Within r²SCAN on r²SCAN+rVV10 geometries, a Ga atom (in CH4GaO; bonded to O and C, and to 2 O of the surface) of the adsorbed product of the step O-GaMe2* + H2O → O-GaMe(OH)* + CH4 (earlier: GaMe3 binds at O-H and loses Me as CH4) on hydroxyl-terminated beta-Ga2O3 (010) surface carrying 5.8 OH/nm² at terminal sites and 5.8 OH/nm² at bridging sites (surface coverage 0.73 nm⁻²) (remark: the product may have lower forms) is found to have a ground-state QTAIM charge of Ga of 1.69 e, a q_Bader(Ga) with the core hole (hole charge included) of 2.05 e and a Bader electron gain ΔN of the adsorbate in response to core ionization (overestimates the transferred charge) of 0.34. Within r2SCAN, interstitial Ga in amorphous W4N (relaxed from the largest voids, site-averaged) (remark: a learned potential made the glass) is found to have a net Bader charge on Ga in the relaxed resting position of -0.05 e, a volume assigned to gallium at rest by Bader partitioning of the charge density of 12.8 Å³, a magnetic moment of Ga at rest (not at a saddle point) of 0 μ_B and a shortest interatomic distance from Ga after relaxation of 2.32 Å.